Computed values

Task: estimate the r2SCAN result for an O atom (bonded to 1 In, 1 Ga and 1 Zn at 1.85 to 2.18 Å) in amorphous In-Ga-Zn oxide (In:Ga:Zn = 5:1:6) (defect-free, quenched sample 1) (remark: such values missed their lab check; a learned potential made the glass; the sign means little, as η is near 1).
Answer: ¹⁷O quadrupolar coupling constant C_Q 3.67 MHz and electric field gradient asymmetry parameter 0.92

Task: estimate the PBEsol result for interstitial F at the Si-terminated CoSi2(111)/Ta-terminated WC-type TaN(0001) coincidence interface (1 solute per 0.86 nm², 7:12 surface unit cell match, twist angle 10.9°, TaN strain -2.2% and -2.2%) (remark: the same calculation in r2SCAN missed its lab check; an idealized interface, with no sites tried inside the TaN; the conductor would break within itself first).
Answer: Rice-Wang ΔW_sep per solute, solute retained on the cleaved TaN surface (< 0 embrittling) -3.20 eV

Task: estimate the r²SCAN+rVV10 result for MoCl5 adsorbed on a full inhibitor layer of 1-hexene (bound by BuCHCH2 → C6H11* + ½ H2; 3.4 per nm²) on clean tungsten (110) surface (1.48 nm² supercell) (remark: it binds more strongly between the inhibitors; the adsorbed precursor is ionized, so this holds only at about one per cell).
Answer: shortest distance from the molecule's Cl to an inhibitor's H 2.48 Å, height of the precursor Mo atom above the topmost heavy atom of the undisturbed layer 0.1 Å and q_Bader of the adsorbed molecule -0.87 e

Task: estimate the LAK + Boltzmann transport with a constant relaxation time result for B2 LuPd (after r2SCAN structural relaxation) (remark: the same calculation in r2SCAN missed its lab check on Hall coefficients for a constant mean free path).
Answer: normal Hall coefficient at 295 K (low field, negative for n-type conduction) -0.623 ×10⁻¹⁰ m³/C

Q: What does r²SCAN+rVV10 give for atomic Cl adsorbed on chlorinated rutile TiO2(110), with 2.6 terminal Cl and 2.6 bridging Cl per nm² (0.87/nm² coverage) (remark: a bond of the surface opens)?
A: The net atoms-in-molecules (Bader) charge on the adsorbate is -0.59 e, the ΔE_vac on adsorption is 0.00 eV and the absolute Hirshfeld spin moment of the adsorbate is 0.00 Bohr magnetons.

Task: estimate the HSE06 (relaxed in HSE06) result for (H2)_i in amorphous In–Ga–Zn–O (In:Ga:Zn = 5:1:3) (remark: a learned potential made the glass; not checked against measurements).
Answer: spread (1σ) over sites adjacent to voids in the lowest elementary-step barrier for H2 cleavage into one cation-bound H and a hydroxyl at charge 0 0.17 eV and standard deviation of the lowest single-hop H2 migration barrier over void-adjacent sites in charge state 0 0.64 eV

Task: estimate the HISS result for amorphous InGaZnO4 with an O vacancy (remark: a learned potential made the glass; not checked against measurements; some of its traps are shallow in r2SCAN, and may ionise in a larger cell).
Answer: standard deviation among sites of the thermodynamic charge transition level (+2/0) 0.34 eV, site-to-site variation (standard deviation) of the +2/0 level, after any energetically favorable hop at each charge 0.36 eV and standard deviation across sites of the ε(+2/0) level, with the +2 and 0 states at the same site 0.36 eV

Task: estimate the harmonic transition-state theory on r²SCAN+rVV10//rev-vdW-DF2 result for the surface reaction RhCl(PF3)2* + AlI3* ⟶ Rh(PF3)2* + AlClI3* on the Al/Rh-terminated RhAl(110) slab (remark: the same calculation in rev-vdW-DF2 missed its lab check on barriers; only an estimate, as no saddle converged; further bonds break past the saddle).
Answer: log10 of the site-normalized forward rate constant in s⁻¹ at unit coverages, 200 °C 8.9, log10 of the site-normalized forward rate constant in s⁻¹ at unit coverages, 300 °C 9.5, log10 of the site-normalized forward rate constant in s⁻¹ at unit coverages, 400 °C 9.9 and log10 of the reverse rate coefficient in s⁻¹ per surface site at 300 °C, for unit coverages of the reacting species 5.4

Q: What does r2SCAN give for (21-31) twin in hcp Ru doped with P at the boundary (areal solute density 1/0.93 nm⁻²) (remark: not checked against measurements; the host has moments that may be an artifact)?
A: The energy change on moving the solute from a substitutional site in bulk Ru to its most stable site on either fracture surface is -3.35 eV.

Q: What does CCSD(T)//PBE0-D3(BJ) give for the gas-phase reaction Hf(NEtMe)(OMe)3 → Hf(OMe)3 + NEtMe (remark: not checked against measurements)?
A: The reaction enthalpy for bond cleavage at 298 K is 380.7 kJ mol⁻¹.

Q: What does harmonic transition-state theory on RPBE//rev-vdW-DF2 give for the reaction MoO(OH)Br2* → MoOBr2* + OH* on Mo(321) (remark: a pose with a barely broken bond is lower; further bonds break past the saddle)?
A: The log10 of the reverse rate coefficient in s⁻¹ per surface site at 300 °C, for unit coverages of the reacting species is 5.4.

Q: What does HSE06 + Boltzmann transport with a constant relaxation time give for Ge1 Ni2 (Pnma) (r2SCAN-optimized geometry with lattice parameters b < a < c) (remark: the same calculation in r2SCAN missed its lab check on Hall coefficients for a constant mean free path; the mean Hall coefficient's sign depends on the scattering that is assumed)?
A: The ordinary R_H (B ∥ a, B → 0, 295 K) is 0.876 ×10⁻¹⁰ m³/C, the ordinary R_H at 295 K (H ∥ b, low-field limit, negative if electron-like) is -2.84 ×10⁻¹⁰ m³/C, the ordinary Hall coefficient R_0 in the low-field limit (T = 295 K, H ∥ c, negative for electrons) is 2.37 ×10⁻¹⁰ m³/C and the orientationally averaged weak-field ordinary Hall coefficient at 295 K is 0.135 ×10⁻¹⁰ m³/C.